Simulation summary

r2SCAN gives orthorhombic chromium silicide Cr₅Si (Cmmm) an atomic volume of 12.3 Å3/atom.